DFT results

crystal & space group & method & remark & result & experiment \\
\hline
LuB2C4 & Pm & r2SCAN & - & density 5.98 g/cm³; cohesive energy 6.99 eV/atom; states at Fermi level 0.122 per eV per atom & - \\
LiNiF3 & R3c & r2SCAN & - & density 4.08 g/cm³; energy above competing phases 8 meV/atom; cohesive energy 4.39 eV/atom & - \\
FeCl2 & C2/m & PBEsol+U & - & highest vibration at Γ, with the longitudinal shift 291 cm⁻¹ & - \\
LiGaS$_{2}$ & No. 122 & PBEsol & - & density 2.97 g/cm³ & LiGaS2 (Pna21): density 2.94 g/cm³ (calculated X-ray density) \\
Sr$_{2}$MnTiO$_{6}$ & No. 225 & r2SCAN & - & volume 11.4 Å³ per atom & - \\
Ce2Co2Zn & Cmce & r2SCAN & the magnetic order is undecided & magnetic moment 0.15 μB per atom & - \\
MgPdPtCu & No. 216 & r2SCAN & - & density 11.35 g/cm³; cohesive energy 4.36 eV/atom; states at Fermi level 0.19 per eV per atom & - \\
W$_{2}$OsB$_{2}$ & No. 58 & r2SCAN & - & density 17.25 g/cm³; energy above competing phases 33 meV/atom; cohesive energy 7.56 eV/atom; states at Fermi level 0.48 per eV per atom & - \\
K$_{4}$As$_{2}$O$_{7}$Br$_{2}$ & No. 5 & r2SCAN & - & magnetic moment 0.00 μB per atom & - \\
ScFe$_{3}$B$_{2}$ & No. 191 & r2SCAN & - & density 6.07 g/cm³; cohesive energy 5.36 eV/atom; states at Fermi level 0.44 per eV per atom & - \\
Sr4FeO5 & Cmcm & r²SCAN+U & - & magnetic moment 0.00 μB per atom & - \\
BaSc$_{2}$S$_{4}$ & No. 63 & r²SCAN+rVV10 & - & magnetic moment 0.00 μB per atom & - \\